The etch step (*Si)(*SiH)2SiH + HF(g) → (*Si)(*SiH)2SiF + H2(g) (HF replacing H) on Si(110) with a monolayer of H (one on each outermost Si atom) (1.25 nm² cell) was studied in HSE06-D3(BJ)//r2SCAN+rVV10 (remark: not checked against measurements), where its initial-state adsorption energy E$_{ad}$ (negative for binding) equals -0.12 eV, its energy of reaction for infinitely separated reactants and products equals -0.83 eV, its energy of the adsorbed products relative to the separated reactants equals -0.87 eV and its desorption energy E$_{des}$ of the volatile product equals 0.04 eV.
Within r2SCAN, an O atom (bonded to 2 In and 1 Ga; 3.44 Å from the defect) at an O vacancy holding two H (charge +2; as one H on metal and a hydroxyl; the missing O was bonded to 2 In and 1 Zn; nearest metals In at 2.0 Å, Zn at 2.5 Å, Zn at 2.8 Å, Zn at 3.7 Å and Ga at 4.0 Å) in low-density amorphous InGaZnO$_4$ (4.75 g/cm³) (remark: such values missed their lab check; a learned potential made the glass; includes a lasting rearrangement of the glass) is found to have a nuclear quadrupole coupling constant C_Q of ¹⁷O of 5.96 MHz and an asymmetry parameter of the nuclear quadrupole interaction of 0.60.
Within HSE06 ΔSCF on r2SCAN geometries, Ge on Zr's site in monoclinic ZrO2 (space group P21/c) (charge -2, atom: Ge with 3 O at 1.94 to 2.03 Å, part of the defect) (remark: such values missed their lab check) is found to have a Ge 2p core-level shift with respect to Ge_Zr in the 0 charge state of -2.28 eV.
Within r2SCAN+rVV10, (2,4-dimethylpentadienyl)(ethylcyclopentadienyl)ruthenium adsorbed on bare Cu(111) slab (0.88 nm² cell) (remark: crowded by its periodic images) is found to have a shortest distance from the molecule's H to the surface's Cu of 2.24 Å and a net Bader charge of the adsorbed molecule of -0.02 e.
Within RPBE//rev-vdW-DF2, the WO(CH$_3$)Cl$_3$* fragmentation step giving WOCl$_3$* + CH$_3$* on an W(110) slab (remark: this method puts whole depositions too far uphill) is found to have an energy of reaction with all species adsorbed separately of -1.31 eV.
Within LDA, a 5-layer stack of BN in Ab Ba Ab Ba Ab stacking (sites lettered from the bottom, anions in capitals) (remark: not checked against measurements) is found to have an electrostatic potential offset of layer 2 relative to layer 1 (averaged over each layer's atoms, layers labelled from the bottom) of 17.2 mV, an electrostatic potential offset of layer 3 relative to layer 2 (averaged over each layer's atoms, layers labelled from the bottom) of 0.2 mV, an electrostatic potential offset of layer 4 relative to layer 3 (averaged over each layer's atoms, layers labelled from the bottom) of -0.2 mV and an electrostatic potential offset of layer 5 relative to layer 4 (averaged over each layer's atoms, layers labelled from the bottom) of -17.2 mV.
Within transition-state theory on optB88-vdW//r2SCAN+rVV10, the reaction HfCp(NMe2)3 → C11H22HfN3* + H* (by C-H scission; HfCp(NMe2)3 = (cyclopentadienyl)tris(dimethylamido)hafnium) at a full inhibitor layer of 1,2,4-triazole (bound by triazole → C2H3N3*; 3.8 per nm²), less one molecule per cell, on bare Ru(0001) (1.57 nm² cell, gas at 10 Pa) (remark: not checked against measurements; with estimated vibrations) is found to have a decadic logarithm of the rate coefficient in s⁻¹ for reaction out of the adsorbed state at 250 °C of 1.3.
Within rev-vdW-DF2, scission of surface-bound CH$_3$OH into surface-bound CH$_3$ and OH on the N/Ti termination of TiN(100) (remark: this method missed its lab check) is found to have a reaction barrier measured from the adsorbed reactant of 1.27 eV and an apparent activation energy relative to the gas-phase reactant of 0.55 eV.
a substitutional nitrogen impurity on a host site 2.2 Å below the stepped (211) face of rhodium (N relaxes off the site) was studied in rev-vdW-DF2 (remark: metastable, as a structure with a displaced host atom lies lower), where its N height above the topmost atoms of the clean surface equals -0.28 Å, its off-site displacement of N equals 2.33 Å, its nearest-neighbor N–Rh distance equals 1.94 Å, its N Bader charge equals -0.75 e and its max. host atom displacement equals 0.07 Å.
an SnS-type monolayer of GeSe (at -4% biaxial strain, relaxed from a polar start) was studied in HSE06 on r2SCAN+rVV10 geometries (remark: not checked against measurements), where its valence band maximum relative to the vacuum above (at 0.80 of the way from Γ to X) equals -4.432 eV and its CBM energy at 0.82 of the distance from Γ to Y, referenced to the top-surface vacuum level equals -3.364 eV.
Ca and Hf co-doped wurtzite Al$_{0.75}$Sc$_{0.25}$N (2.08% and 2.08% of cation sites, respectively) (stress-free, one quasi-random Al34Sc12HfCaN48 cell, uniform polarization reversal through the layered hexagonal structure) was studied in r2SCAN+rVV10, where its mean anion displacement relative to the cations equals 1.088 Å and its path-averaged effective charge of an anion equals -3.00 e.
Within ωB97M-V without VV10//ωB97X-D3(BJ), gaseous CrO2Me2 (name: dimethyldioxochromium) is found to have a net dipole moment of 3.05 D.
An ordered monolayer of the carboxylic acid C13H26O2 (R-COOH → RCOO* + ½ H2, R = dodecyl) on unmodified molybdenum (110) was studied in rev-vdW-DF2 (remark: this kind of calculation missed its lab check; at one density or more, a carboxylate has bent over, and binds through its carbon too), where its most favourable monolayer density in terms of energy per molecule (of 3.58, 4.09 and 4.77) equals 3.58 molecules/nm².
dititanium carbide (Ti$_2$C) (space group Fd$\bar{3}$m, #227) (r2SCAN structure) was studied in r2SCAN + Boltzmann transport with a constant mean free path (remark: this method missed its lab check; the bands' parts of the mean Hall coefficient nearly cancel, so unequal scattering could change even its sign), where its ordinary R$_H$ (295 K, B → 0) equals 1.84 ×10⁻¹⁰ m³/C.
Within r2SCAN+rVV10, tetragonal (P42/nmc) ZrO$_2$ doped with 6.25 at.% Ge (cation basis) (clamped to the polar phase's (111) plane at +3% biaxial strain, in its own lowest orientation, one quasi-random Zr30Ge2O64 cell) (remark: this method missed its lab check; the tetragonal cell is distorted, and is tetragonal only on average) is found to have a direction-averaged clamped-strain static permittivity of 34.8, a clamped out-of-plane static dielectric constant, with the fourfold axis tilted about 55° from the normal of 25.6, a lowest eigenvalue of the clamped static dielectric tensor of 19.5, an intermediate principal static dielectric constant at constant strain of 29.6 and a highest principal static relative permittivity at constant strain of 55.4.
Within rev-vdW-DF2//PBE0-D3(BJ), the gas-phase reaction AlH(CH3)I → AlI + CH4 (remark: not checked against measurements) is found to have a ΔH_298K of reaction of 46.7 kJ/mol.
Within transition-state theory on optB88-vdW//r2SCAN+rVV10, the reaction Hf(NMe2)4 → HfC8H24N4(H)* (in which the surface's O-H bond parts, with what it took from the surface in brackets; Hf(NMe2)4 = tetrakis(dimethylamido)hafnium) at a full inhibitor layer of (dimethylamino)trimethylsilane (bound by SiMe3(NMe2) + H* → SiC3H9* + C2H7N; 2.5 per nm²), less one molecule per cell, on amorphous HfO2 with 6.7 OH per nm² (1.19 nm² cell, gas at 10 Pa) (remark: not checked against measurements; from a constrained structure, not a true saddle; one patch of a glass that a learned potential made; the product can fall back, so it assumes a further step that takes 1 s; with estimated vibrations) is found to have a log10 of the site-normalised net rate (s⁻¹) at 150 °C, parallel reactions not considered of -2.8, a log10 of the site-normalised net rate (s⁻¹) at 250 °C, parallel reactions not considered of -6.2 and a log10 of the site-normalised net rate (s⁻¹) at 350 °C, parallel reactions not considered of -8.5.
Within HSE06+D3(BJ)//r2SCAN+rVV10, Rh ad-cluster of 4 atoms on a freestanding MoS$_2$ sheet one layer thick, lacking one in 16 of its top S atoms (lowest form found, unreacted with the surface) (remark: the same calculation in r2SCAN+rVV10 missed its lab check; rests on an intact structure that is metastable against reacting with the surface) is found to have a per-atom atomization energy of the supported cluster, to free atoms and the bare surface of 3.75 eV.
An O atom (neighbours Zn at 2.02 Å (which has 5 O), In at 2.09 Å (4 O), In at 2.32 Å (5 O), In at 2.33 Å (5 O); 2.53 Å from the defect) at an O vacancy (charge +2; the missing O was bonded to 1 In, 1 Ga and 1 Zn; nearest metals Zn at 2.1 Å, Ga at 2.4 Å, In at 2.5 Å, In at 3.0 Å and Zn at 3.0 Å) in amorphous In-Ga-Zn oxide (In:Ga:Zn = 4:2:3) was studied in LAK with a full core hole on r2SCAN geometries (remark: such values missed their lab check; a learned potential made the glass), where its O K-edge XAS onset shift vs. the same atom in the defect-free structure equals -1.04 eV and its defect-induced shift of the same atom's O K-edge absorption centroid equals -0.21 eV.
gaseous MoBr2 (name: molybdenum dibromide) was studied in ωB97M-V//ωB97X-D3(BJ), where its cation energy change on optimisation from the neutral molecule's geometry equals -0.18 eV and its E(anion, optimized) − E(anion, neutral geometry) equals -0.65 eV.
Within ωB97M-V//ωB97X-D3(BJ), the reaction C$_3$F$_3$(g) + e⁻ → CF$_2$(g) + C$_2$F⁺(g) + 2e⁻ (parent molecule: trifluoropropargyl radical) (remark: not checked against measurements) is found to have a thermodynamic threshold (T = 0 K) of 14.94 eV.
[CoCl$_2$(OH)(H$_2$O)$_3$] (solvent: water) (octahedral, singlet) was studied in B3LYP-D4/C-PCM with no outer waters (remark: a closed shell was kept, though an open one is lower), where its Co-Cl distance equals 2.240 Å, its Co–OH bond length equals 1.850 Å, its length of the shortest Co–OH₂ bond equals 1.989 Å and its maximum Co–O distance to coordinated water equals 2.009 Å.
Within r2SCAN, an H atom (neighbours Zn at 1.65 Å (which has 3 O), Zn at 1.81 Å (3 O); nearest O at 2.72 and 2.75 Å) at an O vacancy holding one H (charge +1; as H on metal; the missing O was bonded to 2 In and 2 Zn; nearest metals Zn at 1.8 Å, Zn at 2.0 Å, In at 2.3 Å, In at 2.6 Å and Ga at 3.4 Å) in amorphous phase of In-Ga-Zn-O with 2:1:1 cation stoichiometry (remark: such values missed their lab check, which had only other elements; a learned potential made the glass; the sign means little, as η is near 1) is found to have a ²H quadrupole coupling constant C_Q of 0.040 MHz and an asymmetry parameter of the nuclear quadrupole interaction of 0.93.
a rearranged form of α-cristobalite SiO2(101) with NH2, after replacing 3.7 NH2 per nm² by Cl (1.63 nm² cell) was studied in r2SCAN+rVV10 (remark: from a provisional projection; the surface is metastable, as it has a lower form), where its avg. ICOHP (Si–O back bonds, intact), before modification, surface Si binding 1 added Cl equals -8.89 eV and its bond-averaged ICOHP for intact back bonds from surface Si with 1 added Cl to neighboring O, after modification equals -8.89 eV.
the elementary reaction Ir(acac)3(ads) + O(ads) → Ir(CH$_3$C(O)CC(CH$_3$)O)(acac)2(ads) + OH(ads) on the Ir(111) surface (acac: acetylacetonate) was studied in rev-vdW-DF2 (remark: this method puts whole depositions too far uphill), where its energy of reaction with all species adsorbed separately equals -0.65 eV.
the MoF + F⁻ channel of DEA to gaseous MoF$_2$ was studied in r2SCAN-D4//ωB97X-D3(BJ) (remark: not checked against measurements), where its thermodynamic threshold (T = 0 K) equals 1.96 eV.
an As vacancy near the interface of Al$_2$O$_3$ on cation-terminated In$_{0.5}$Ga$_{0.5}$As(001) (4.8 Å into the In0.5Ga0.5As from interface 2, the lower cation-terminated (001) face of In0.5Ga0.5As against Al2O3, at a site bonded to 2 Ga + 2 In) was studied in HSE06 (remark: one site in one model), where its total spin magnetisation in charge state +3 equals 0.00 μ_B and its closest Ga···In approach across the vacancy at charge state +3 equals 5.06 Å.
the Ge(OH)$_3$-GeH$_3$ + H$_2$O$_2$ reaction in water (Ge–Ge bond oxidation, Ge cluster model) (3 further explicit waters, etchant at 1 mol/L, an alternative to the lowest path found, multistep oxidation) was studied in LC-ωPBE-D3(BJ)/SMD//B3LYP-D4 (remark: this method missed its lab check; ωB97M-V's barriers for Ge and SiGe are far above those from measured etch rates), where its activation free energy at 25 °C (largest rise from the reactants or any earlier minimum) equals 175.2 kJ/mol.
Within PBE0-D3(BJ)//ωB97X-D3(BJ), the gas-phase ion-pair formation e⁻ + HfCpCl3 → HfCl3⁺ + Cp⁻ + e⁻ (remark: not checked against measurements) is found to have a thermodynamic threshold (T = 0 K) of 10.46 eV.
Within r2SCAN, a freestanding 0.63 nm thick membrane with (110) surface orientation, made of ruthenium aluminide (RuAl) (space group Pm$\bar{3}$m, #221) (3 atomic layers, with 7.9 N atoms/nm² adsorbed in an ordered layer on the top face) is found to have a geometry-optimised interlayer separation (layers 1 and 2 from the top) of 2.147 Å and a geometry-optimised interlayer separation (layers 2 and 3 from the top) of 2.068 Å.
Ag adatom on Ag(111), 3% biaxial compression was studied in r2SCAN+rVV10 (remark: this method missed its lab check on metal adatoms), where its atomic adsorption energy with respect to the isolated atom (negative means binding) equals -2.260 eV.
Substitutional W on the Pd site at the 1/2⟨110⟩ edge dislocation in palladium (Pd) (space group Fm$\bar{3}$m, #225) (Burgers vector 1/2⟨110⟩, line along ⟨112⟩, glide plane (111), one defect per 9.5 Å of line) was studied in PBEsol (remark: the same calculation in r2SCAN missed its lab check; only the best place tried, as it's hardly bound or is repelled), where its binding energy to the dislocation (positive = attractive) equals -0.04 eV.